DFT results

According to MACE-MPA-0 (machine-learned potential), NiPd₄RuSi₃ in Amm2, No. 38 has a shear modulus (VRH average) of 55.23 GPa, an E_VRH of 150.6 GPa, a Hill-averaged Poisson ratio of 0.363, a polycrystalline longitudinal elastic wave velocity v_l of 5.333 km/s, an aggregate shear-wave velocity V_S of 2.470 km/s and a Debye characteristic temperature from elastic data of 346.6 K.
According to MACE-MPA-0 (machine-learned potential), Pd₅SeY in P4/mmm, No. 123 has a shear modulus (VRH average) of 35.47 GPa, an E_VRH of 96.38 GPa, an elastic modulus C11 of 146.2 GPa, an elastic modulus C12 of 96.76 GPa, an elastic modulus C13 of 92.81 GPa and an elastic modulus C33 of 168.2 GPa.
At the SevenNet-l3i5 (machine-learned potential) level, PSU in P4/nmm, No. 129 shows a shear modulus (VRH average) of 54.97 GPa, an E_VRH of 134.4 GPa, an elastic modulus C11 of 180.3 GPa, an elastic modulus C12 of 68.72 GPa, an elastic modulus C13 of 30.95 GPa and an elastic modulus C33 of 127.4 GPa.
At the MACE-MPA-0 (machine-learned potential) level, CuHfPSi in P4/nmm, No. 129 shows a shear modulus (VRH average) of 94.90 GPa, an E_VRH of 237.2 GPa, an elastic modulus C11 of 286.7 GPa, an elastic modulus C12 of 116.0 GPa, an elastic modulus C13 of 93.52 GPa and an elastic modulus C33 of 248.2 GPa.
At the Stillinger-Weber (force field) level, Hg₇S₃Te₄ in R3m, No. 160 shows a shear modulus (VRH average) of 15.98 GPa, an E_VRH of 43.30 GPa, an elastic modulus C11 of 70.45 GPa, an elastic modulus C12 of 38.81 GPa, an elastic modulus C13 of 37.33 GPa and an elastic modulus C33 of 79.60 GPa.
According to PET-OMat-S (machine-learned potential), Ni₄Pt₃ in R3, No. 146 has a shear modulus (VRH average) of 74.01 GPa, an E_VRH of 198.8 GPa, an elastic modulus C11 of 329.1 GPa, an elastic modulus C12 of 162.8 GPa, an elastic modulus C13 of 142.1 GPa and an elastic modulus C33 of 343.4 GPa.
According to MACE-MPA-0 (machine-learned potential), NNbTi in P4/nmm, No. 129 (cell parameters taken from NbCrN) has a shear modulus (VRH average) of 137.4 GPa, an E_VRH of 369.6 GPa, an elastic modulus C11 of 539.5 GPa, an elastic modulus C12 of 363.2 GPa, an elastic modulus C13 of 285.6 GPa and an elastic modulus C33 of 628.3 GPa.
At the PET-OMat-S (machine-learned potential) level, Co3NiGa2 in P-3m1 shows a shear modulus (VRH average) of 62.26 GPa, an E_VRH of 167.5 GPa, an elastic modulus C11 of 322.3 GPa, an elastic modulus C12 of 135.9 GPa, an elastic modulus C13 of 90.94 GPa and an elastic modulus C33 of 346.9 GPa.